First-principles data

gas-phase dissociation MnEt(CO)4 → Mn(CO)4 + C2H5 by r²SCAN-D4//ωB97X-D3(BJ) (remark: not checked against measurements; a ground state's spin is unsure) → bond dissociation energy at 0 K 2.49 eV
Ge–Ge bond-breaking reaction of N(CH3)4⁺/OH⁻ with Ge(GeH3)3-GeH3, a cluster model for germanium, in water, 3 further explicit waters, etchant at 1 mol/L, its parts already together, direct path with no adduct by PBE0-D3(BJ)/SMD//B3LYP-D4 (remark: this method missed its lab check; the change with temperature is unreliable; ωB97M-V's barriers for Ge and SiGe are far above those from measured etch rates) → log10 of the Eyring rate per bond in s⁻¹ (80 °C, 1 mol/L of preassociated etchant) -4.5
pristine GaN(10-10), ordered monolayer of the carboxylic acid C12H24O3 (R-COOH → RCOO* + H*, R = 11-hydroxyundecyl, H* on a surface anion), 3.04 molecules per nm², 1 per cell by BEEF-vdW on rev-vdW-DF2 geometries (remark: not checked against measurements) → reaction energy per molecule (from the uncoated surface and the gas, negative if favourable) -3.99 eV
the aqueous cleavage of the Si-O bond of Si(OH)3-OSi(OH)2F (a cluster model of SiO2) by HF with H3O⁺, 3 further explicit waters, etchant at 1 mol/L, its parts already together, associative path by PBE0-D3(BJ)/SMD//B3LYP-D4 (remark: this method missed its lab check) → Gibbs energy of the reactant complex relative to the separated reactants (25 °C) 20.5 kJ/mol, Gibbs energy of the first transition state relative to the separated reactants (Si-F forms and 2 H transfers, 25 °C) 60.0 kJ/mol, Gibbs energy of the first intermediate relative to the separated reactants (adduct, 25 °C) 29.2 kJ/mol, Gibbs energy of the second intermediate relative to the separated reactants (adduct, 25 °C) 51.1 kJ/mol, Gibbs energy of the product complex relative to the separated reactants (25 °C) 13.9 kJ/mol
gas-phase reaction of Ir(hfac)(CO)2 with HCl to give IrH(hfac)Cl(CO)2, hfac: hexafluoroacetylacetonate by ωB97X-D3(BJ) → activation entropy at 298 K and 1 bar (from separated reactants, singlet path) -138.8 J/(mol K), zero-point contribution to the activation enthalpy (from separated reactants, singlet path) -0.2 kJ/mol
4H-silicon carbide (P63mc, #186), Si-Mg pair (Si(C)–Mg(Si)), on the quasi-cubic site of C and the quasi-cubic site of Si, net spin 1 μB at charge -1 and 0 μB at charge -2 by DFT-HSE06 (remark: the pair isn't bound at some charges; such barriers missed their lab check, and real ones can be far lower) → classical capture barrier from the configuration-coordinate curves (electron capture at charge -1) 0.15 eV, Marcus capture barrier (electron capture at charge -1) 0.15 eV
the first transition state in the aqueous cleavage of the Ge-Sn bond of GeH2(OH)-SnH3 (a cluster model of GeSn) by F⁻, 3 further explicit waters, etchant at 1 mol/L, direct path with no adduct; at this point: Ge-F forms, Ge-O forms and Ge-Sn breaks by ωB97M-V/SMD//B3LYP-D4 → Ge-Sn Wiberg bond order (bond to the leaving group) 0.48, intrinsic atomic orbital charge on the central Ge 1.04 e, intrinsic atomic orbital charge on the leaving Sn 0.01 e, Ge-F Wiberg bond order (forming bond) 0.56
O-covered diamond(100) at 7.9 O atoms/nm², starting from the clean (2×1) symmetric-dimer surface, 1.01 nm² cell by HSE06//r²SCAN+rVV10 (remark: a rebuilt layer, which a real surface needn't reach; r2SCAN+rVV10 missed its lab check on level shifts; r2SCAN+rVV10's magnetism here may be an artefact) → highest occupied level of the slab's upper half (relative to vacuum) -8.83 eV, lowest unoccupied level of the slab's upper half (relative to vacuum) -5.41 eV
OH-terminated m-ZrO2(001) (7.5 bridging OH nm⁻²), Hf atom (in C8H26HfN4; bonded to 4 N, and to 2 O of the surface) of reacted Hf(NMe2)4 (turned into C8H26HfN4 (with H2 from the slab, on O)), coverage 0.93 per nm² by PBEsol ΔSCF on r²SCAN+rVV10 geometries (remark: its lab check passed, but had no case like this; its calibration, in a metal, may not carry over; other products may be lower; less sure for a transition metal in a compound) → core-level Hf 4f7/2 binding energy (from the vacuum level of the adsorbate-free surface, calibrated to one measured line) 20.48 eV
In-Ga-Zn oxide (amorphous, 3:2:1 metal atomic ratio), O atom (bonded to 2 Ga and 1 Zn; 3.01 Å from the defect) at an O vacancy (charge +2; the missing O was bonded to 1 In, 1 Ga and 2 Zn; nearest metals In at 2.2 Å, Zn at 2.3 Å, Ga at 2.5 Å, Zn at 2.6 Å and In at 3.6 Å) by DFT-r2SCAN (remark: not checked against measurements; a learned potential made the glass; includes a lasting rearrangement of the glass; without the cell's charged background, about 0.2 eV higher per unit of positive charge; with the core hole its sign may differ) → initial-state O 1s binding-energy shift (relative to its element's mean in the defect-free film) 0.38 eV, initial-state O 1s binding-energy shift (relative to the same atom without the defect) 0.29 eV
exit-channel complex of the gas-phase RhCl3 + BBr3 → RhBrCl2 + BBr2Cl ligand exchange, singlet by PW6B95-D3(BJ)//ωB97X-D3(BJ) (remark: not checked against measurements; a ground state's spin is unsure) → enthalpy at 298 K relative to the separated reactants -127.4 kJ/mol
indium antimonide-I, Br on the Sb site (Br(Sb)) by DFT-HSE06 → distance from the Br atom to its nearest neighbour, In (charge +2) 2.96 Å, displacement of the Br atom from the lattice site (charge +2) 0.12 Å
4-atom In cluster on TiN(111) capped by 1 ML F occupying the N sites of the following layer, lowest flat-lying form by r²SCAN+rVV10 (remark: an idealized termination) → shortest In-In distance within the cluster 3.01 Å, shortest distance to a surface F atom 2.74 Å, net Bader charge on the cluster 0.60 e, net Hirshfeld spin moment on the cluster 0.4 μB, adhesion energy against the free cluster frozen in this shape (positive if bound) 0.82 eV
SiO2 on polar 4H-SiC surfaces, C atom (bonded to 4 Si at 1.87 to 1.88 Å; 3.2 Å from the defect's centre; 3.8 Å into the 4H-SiC from the interface at the Si face (0001) of 4H-SiC) at a C vacancy (charge 0; 6.4 Å into the 4H-SiC from the interface at the Si face (0001) of 4H-SiC) in a stack by r²SCAN ΔSCF on HSE06 geometries (remark: atoms' shifts narrowly missed their lab check; one small model of the interface) → core-level C 1s binding-energy shift (relative to the same atom without the defect) -0.12 eV
amorphous SiBCN with 8% H (modelled as Si28B24N54C8H10), reaction B-N + CH3OH → B-OCH3 + H-N of one molecule with one B-N bond, at one 1.43 Å bond picked as typical, with the attacked B bonded to 2 N and 1 C, and the leaving N to 2 B and 1 Si at angles of 107° and 120° to the bond by r²SCAN+rVV10 (remark: not checked against measurements; the glass is a bond-switching model; this glass's gap and easiest reactions may be those of defects) → energy of the molecule beside the bond before it reacts (relative to the free gas and the empty glass) -0.95 eV
wurtzite Al0.67Sc0.33N with Ti on 8.33% of the cation sites and C on 8.33% of the anion sites, stress-free, one quasi-random Al28Sc16Ti4C4N44 cell by r²SCAN+rVV10 → mean internal parameter u 0.4031